First-principles data

a 3-layer stack of BN in Ab Bc Ab stacking (sites lettered from the bottom, anions in capitals) was studied in r2SCAN+rVV10, where its cell parameter a (kept at the isolated-layer value) equals 2.498 angstrom, its electrostatic potential step Δφ across the slab (vacuum above minus below) equals 0.0 mV and its out-of-plane 2D polarization (positive upward) equals 0.000 pC/m.

Within rev-vdW-DF2, a 5-layer MoS2 slab with the stacking sequence AbA-BcB-AbA-BaB-AbA (sites lettered from the bottom, anions in capitals) (remark: not checked against measurements) is found to have a cell parameter a (kept at the isolated-layer value) of 3.163 angstrom, a binding energy per interface between layers of 22.72 meV/Å², an electrostatic potential step Δφ across the slab (vacuum above minus below) of -0.1 mV and an out-of-plane 2D polarization (positive upward) of -0.001 pC/m.

Within LDA, few-layer WSe2 with 4 layers stacked as AbA–CaC–AbA–BcB (sites lettered from the bottom, anions in capitals) (remark: not checked against measurements) is found to have a cell parameter a (kept at the isolated-layer value) of 3.252 angstrom, an electrostatic potential step Δφ across the slab (vacuum above minus below) of -65.5 mV and an out-of-plane 2D polarization (positive upward) of -0.580 pC/m.

a 4-layer stack of WS2 in AbA CaC AcA CaC stacking (sites lettered from the bottom, anions in capitals) was studied in LDA (remark: not checked against measurements), where its cell parameter a (kept at the isolated-layer value) equals 3.131 angstrom, its electrostatic potential step Δφ across the slab (vacuum above minus below) equals 79.2 mV and its out-of-plane 2D polarization (positive upward) equals 0.701 pC/m.

Within LDA, a two-quintuple-layer α-In2Se3 slab (tetrahedral sides adjoining the van der Waals gap) during interlayer slip from AcBbA-BcCaB to AcBbA-CaAbC (under a vertical pressure of 4 GPa, sites lettered from the bottom, anions in capitals) (remark: not checked against measurements; a layer's own planes slip at some shifts, so it may keep its form only by symmetry) is found to have a cell parameter a (kept at the isolated-layer value) of 3.982 angstrom, an electrostatic potential step change (top − bottom, in vacuum) of 45.7 mV and a switchable P_2D (half the absolute change in vertical dipole per area) of 0.202 pC/m.